Computed values

ordered Ba0.5Ca0.5TiO3 (P4/mmm, #123)
functional: HSE06+D3(BJ)
theoretical VBM–CBM gap: 3.2 eV

inverse perovskite Ti3InN
functional: HSE03
theoretical VBM–CBM gap: 0.0 eV

ThNi2Ge2 (I4/mmm, #139), +1.5% equibiaxial strain in (001), other strain components zero
functional: LAK
theoretical VBM–CBM gap: 0.0 eV

ordered InP0.5Sb0.5 (R3m, #160), +1.5% [1-100]/[11-20] shear strain
functional: DFT (r2SCAN)
remark: doubtful: so small a gap may close between the k-points
theoretical VBM–CBM gap: 0.0 eV

CaBiO3 (P2_1/c, #14)
functional: HSE06@PBE
theoretical VBM–CBM gap: 1.5 eV

Ga6AlN7 (C2/m), +0.5% biaxial strain in the (100) plane
functional: HSE06@PBE
theoretical VBM–CBM gap: 1.8 eV

ordered Sc0.5Al0.5N (P4/mmm, #123)
functional: GW (G0W0 from PBE)
theoretical VBM–CBM gap: 1.9 eV

Pt2PdNiSi4 (Pm, #6), +1% (100) biaxial strain
functional: DFT-PBEsol
theoretical VBM–CBM gap: 0.0 eV

NbMo3S7Se (Pm, #6)
functional: r²SCAN+D3(BJ)
theoretical VBM–CBM gap: 0.0 eV

Sn4ZnS5 (I4/mmm)
functional: hybrid DFT (HSE06)
theoretical VBM–CBM gap: 0.6 eV

CdIn2Te4 (Ama2)
functional: HSE06@PBE
theoretical VBM–CBM gap: 1.0 eV
observed: CdIn2Te4 (I-4): band gap = 1.15 eV (indirect)

Li7SbO6 (R3, #146)
functional: PW91
theoretical VBM–CBM gap: 3.8 eV